DFT results

ZrNi2Cu [I4/mmm] by HSE03+SOC => electronic DOS in a window of about ±0.2 eV centered on the Fermi energy 0.344 states/eV per atom, average v_F 5.430 10⁵ m/s
BeSe17 [P1] by HSE12s => computed max. energy gap near E_F 0.921 eV, computed occupied-unoccupied gap 0.921 eV
Sr₂MgAu₄Ge₃ [C222, No. 21], Ge-site In (4-fold site), 1-in-9 replacement by DFT-r2SCAN => substitutional energy -0.2 eV
phi-Mn₃Al₁₀, Al-site Ni (12-fold site), 1-in-20 replacement by DFT-HSE06 => electronic DOS in a window of about ±0.4 eV centered on the Fermi energy 0.355 states/eV per atom, spin polarization near the Fermi level -7.33 %, net magnetic moment of the simulation cell (spin only) 18.72 μ_B, maximum spin magnetic moment on a single atom 3.479 μ_B
Hf₆CN₅ [P2/m, No. 10] by DFT-PBEsol => electronic DOS in a window of about ±0.4 eV centered on the Fermi energy 0.260 states/eV per atom
AlSeI [C2/m, No. 12] by r2SCAN+D4 => computed max. energy gap near E_F 2.261 eV, computed occupied-unoccupied gap 2.261 eV
Fe₁₃Si₂ [C2/m, No. 12], (100) surface, 11.3 Å thin film by WC (remark: doubtful: it includes the strain energy of another functional's geometry) => γ_surf 2.9 J/m²
HfTiSi2O8 [Immm], (010) surface, 9.4 Å film by DFT-HSE06 => mean NN distance 1.783 Å, vertical distance between the film's topmost and bottommost nuclei 8.828 Å, minimum atomic pair distance r_min 1.670 Å
In₂Al₅P₄As₃ [R3m, No. 160], neutral In vacancy (site 2 of 2), supercell size: 42 atoms by r2SCAN+rVV10 (remark: doubtful) => net magnetic moment of the simulation cell (spin only) 0.993 μ_B
AgCuSnTe₃ [P2₁/m, No. 11] by PET-OMat-S (machine-learned potential) => volume 27 Å³/atom
PtCu₅Zn₆ [Immm, No. 71], (001) surface, 5.7 Å thin film by SG4 (remark: doubtful: it includes the strain energy of another functional's geometry) => γ_surf 1.6 J/m²
CoNiInSb [Pmma] by HISS => electronic DOS in a window of about ±0.4 eV centered on the Fermi energy 0.355 states/eV per atom, spin polarization near the Fermi level -7.23 %, maximum spin magnetic moment on a single atom 1.684 μ_B
CaSn₂S₄ [Ama2, No. 40] by rSCAN => enthalpy of formation -1.0 eV per atom
V4W3Cr [P4/mmm], (110) surface, 10.7 Å film by HISS (remark: doubtful: it includes the strain energy of another functional's geometry) => γ_surf 3.4 J/m²
LaSb [P4/mmm], (110) surface, 14.6 Å film by DFT-HSE06 (remark: doubtful) => electronic DOS in a window of about ±0.2 eV centered on the Fermi energy 0.321 states/eV per atom
rhombohedral BiI3 [R-3] by r2SCAN+D3(BJ) => isotropic shear modulus μ (Hill approximation) 6.36 GPa, E_Hill 15.94 GPa, elastic constant C11 23.51 GPa, elastic constant C12 7.39 GPa, elastic constant C13 4.92 GPa, elastic constant C33 17.08 GPa